{"compound": "amorphous In-Zn oxide (In:Zn = 1:1)", "system": "In atom (with a share of the trapped electrons; neighbours O at 2.21, 2.27, 2.36 and 2.41 Å; nearest metal Zn at 2.82 Å; 1.48 Å from the defect) at an O vacancy (charge 0; the missing O was bonded to 1 In and 3 Zn; nearest metals In at 1.5 Å, Zn at 1.7 Å, Zn at 2.4 Å, Zn at 2.4 Å and In at 3.4 Å)", "method": "r2SCAN meta-GGA", "remark": "not checked against measurements; a learned potential made the glass; with the core hole its sign may differ", "initial-state In 1s binding-energy shift (relative to its element's mean in the defect-free film) [eV]": 0.51, "initial-state In 1s binding-energy shift (relative to the same atom without the defect) [eV]": 0.45}
{"compound": "amorphous In-Zn oxide (In:Zn = 5:1)", "system": "In atom (bonded to 5 O; to 6 O without the defect; 2.22 Å from the defect) at an O vacancy (charge +2; the missing O was bonded to 2 In and 1 Zn; nearest metals In at 1.9 Å, Zn at 2.0 Å, In at 2.2 Å, In at 3.0 Å and In at 3.2 Å)", "method": "r2SCAN meta-GGA", "remark": "not checked against measurements; a learned potential made the glass; the structure isn't a minimum in HSE06; without the cell's charged background, about 0.2 eV higher per unit of positive charge; with the core hole its sign may differ", "initial-state In 1s binding-energy shift (relative to its element's mean in the defect-free film) [eV]": 0.31, "initial-state In 1s binding-energy shift (relative to the same atom without the defect) [eV]": 0.20}